crystal & system & theory & remark & result \\
\hline
low-density amorphous InGaZnO4 (5.53 g/cm³) & O atom (bonded to 1 Ga and 3 Zn; to 2 Ga and 2 Zn without the defect; 2.93 Å from the defect) at an O vacancy holding one H (charge -1; as H on metal; the missing O was bonded to 1 In and 2 Zn; nearest metals Zn at 1.2 Å, In at 1.9 Å, Zn at 2.1 Å, Ga at 3.1 Å and Zn at 3.7 Å) & HSE06 on r²SCAN geometries & such values missed their lab check; a learned potential made the glass; metals trap two of the electrons, and in HSE06 such forms are almost never as stable as charge +1; includes a lasting rearrangement of the glass & NQCC C_Q for ¹⁷O 2.44 MHz \\
amorphous Si3N4 with 4.3 NH2 and 4.3 NH per nm² & reaction [C11H19O2]* + HfCl4 → Cl* + [C11H19O2]HfCl3 at a full inhibitor layer of 2,2,6,6-tetramethyl-3,5-heptanedione (enol) (bound by Hthd + NH2* → C11H19O2* + NH3; 1.7 per nm²), 1.16 nm² cell, gas at 10 Pa & transition-state theory on HSE06-D3(BJ)//r²SCAN+rVV10 & not checked against measurements; from a constrained structure, not a true saddle; its edge-sharing tetrahedra may be unusually reactive; one patch of a glass that a learned potential made; the slab has a lower form; with estimated vibrations & lg(k/s⁻¹) for the reaction starting from the adsorbed state, 250 °C -19.8 \\
uncovered (0001) face of ruthenium & reacted SiCl4 (split into Cl3Si (on Ru) and Cl (on Ru)), coverage 0.99 per nm² & r²SCAN on r²SCAN+rVV10 geometries & other products may be lower & WF after adsorption 5.03 eV \\
pair of neutral Fe and Sr atoms in vacuum & lowest electronic state found, classical scattering by the repulsive part of the potential, by centre-of-mass energy & scalar-relativistic MP2 & not checked against measurements; less sure, as one determinant describes the pair poorly; far from CCSD(T), as second order isn't enough & MTCS at 100 eV 3.59 Å²; MTCS at 300 eV 2.35 Å²; MTCS at 1000 eV 1.33 Å²; MTCS at 3000 eV 0.677 Å² \\
amorphous ternary oxide containing indium and gallium in a mole ratio of 1 to 1 & O atom (bonded to 2 In and 1 Ga; 3.77 Å from the defect) at an O vacancy (charge 0; the missing O was bonded to 1 In and 2 Ga; nearest metals Ga at 1.6 Å, In at 2.2 Å, Ga at 3.1 Å, Ga at 3.7 Å and In at 3.8 Å) & LAK on r²SCAN geometries & such values missed their lab check; a learned potential made the glass & NQCC C_Q for ¹⁷O 4.39 MHz \\
hydroxylated anatase TiO2 (001) facet with 4.7 singly coordinated OH groups per nm² & C atom (in C2H5S; bonded to 2 H, C and S) of the adsorbed product of the step OH* + EtSH → SEt* + H2O, coverage 0.78 per nm² & r²SCAN+rVV10 & the real surface's full reconstruction is left out; the product may have lower forms & C–H bond length 1.09 Å; r(C-C) 1.52 Å; C–S bond length 1.84 Å; height along the surface normal, measured from the adsorbate-free slab's topmost heavy atom 1.5 Å \\
process Ti(NH3)Br(a) → Ti(HBr)(NH2)(a) at the N/Ti-terminated TiN(100) surface & - & harmonic transition-state theory on RPBE//rev-vdW-DF2 & a lower path, on which other bonds change too, may exist & decadic logarithm of the forward rate coefficient in s⁻¹ at 200 °C -11.3; decadic logarithm of the forward rate coefficient in s⁻¹ at 300 °C -7.1; decadic logarithm of the forward rate coefficient in s⁻¹ at 400 °C -4.1; common logarithm of the rate constant of the back reaction in s⁻¹ at 300 °C 4.9 \\
pristine rutile SnO2(110) after adsorption of 1.6 HCl/nm² & 1.29 nm² cell & rev-vdW-DF2//r²SCAN+rVV10 & sensitive to the slab's thickness & vacuum potential energy step change from the unmodified surface, relative to the deep-slab potential -0.02 eV \\